Calculated properties

a collision-limit estimate on ωB97M(2)//PBE0-D3(BJ) run on gas-phase reaction Mo(tBu)F5 → MoF5 + tBu (remark: not checked against measurements) finished: common logarithm of an upper bound on the high-pressure-limit rate constant in s⁻¹ at 200 °C = 8.9, common logarithm of an upper bound on the high-pressure-limit rate constant in s⁻¹ at 300 °C = 10.9, common logarithm of an upper bound on the high-pressure-limit rate constant in s⁻¹ at 400 °C = 12.3
a collision-limit estimate on CCSD(T)//PBE0-D3(BJ) run on gas-phase reaction Ge(acnac)2 → Ge(acnac) + acnac, acnac: 4-methylamino-3-penten-2-onato (remark: not checked against measurements) finished: common logarithm of an upper bound on the high-pressure-limit rate constant in s⁻¹ at 200 °C = -12.3, common logarithm of an upper bound on the high-pressure-limit rate constant in s⁻¹ at 300 °C = -6.4, common logarithm of an upper bound on the high-pressure-limit rate constant in s⁻¹ at 400 °C = -2.3